{"compound": "low-cristobalite SiO2(101) carrying 4.9 single (non-geminal) silanols per nm²", "system": "MoO2Cl2 adsorbed on a full inhibitor layer of (dimethylamino)trimethylsilane (bound by SiMe3(NMe2) + H* → SiC3H9* + C2H7N; 2.5 per nm²), surface cell area 1.63 nm², p = 10 Pa", "method": "transition-state theory on r²SCAN+rVV10", "remark": "not checked against measurements; with estimated vibrations", "log10(equilibrium coverage) of the molecularly adsorbed species at 400 °C, as a fraction of sites and with reactions neglected": -10.3}
{"compound": "reaction dmap* + O* → CH3N(CH2)CH2CH(CH3)O* + OH* on Ni(111)", "system": "dmap: 1-dimethylamino-2-propoxide", "method": "optB88-vdW//rev-vdW-DF2", "remark": "not checked against measurements", "reaction energy relative to isolated adsorbed species, without coadsorbate interactions [eV]": 0.32}
{"compound": "HO2⁻ oxidation of the germanium–hydrogen bond of Ge(GeH3)2F-H, a cluster representing germanium, in aqueous medium", "system": "microsolvated by 3 additional H2O, c(etchant) = 1 mol/L, oxidation in multiple steps", "method": "ωB97M-V/SMD//B3LYP-D4", "remark": "this method missed its lab check; no saddle was found, so a constrained structure stands in for it", "relative electronic energy of TS1 (Ge–O bond forming, separated reactants = 0) [kJ/mol]": -35.1}
{"compound": "anatase (titanium dioxide)", "system": "Ru incorporated on the Ti sublattice, at the chemical-potential limit giving the lowest formation energy, Δμ(Ru) = 0 eV, Δμ(Ti) = -6.41 eV (elemental references)", "method": "r²SCAN with HSE06 band edges", "remark": "not checked against measurements", "defect formation energy ΔH_D,q (q = -2, E_F = E_V) [eV]": 7.42, "formation energy for E_F in the middle of the band gap [eV]": 0.43}